DFT results

compound	symmetry	system	theory	remark	result
C7H5Cl2NO2	P-1	-	DFT (r2SCAN)	doubtful	conduction-band effective mass 3.45 m_e
LaBi2O4Cl	P4/mmm	+1% isotropic strain within the (001) plane	hybrid DFT (HSE06)	-	strong-absorption onset (α = 10 μm⁻¹) 4.022 eV; reflectivity at 589 nm 15.65 %; RI at 589 nm 2.309; extinction coefficient κ (λ = 589 nm) 0.000; RI at 193 nm 2.761; extinction coefficient κ (λ = 193 nm) 1.295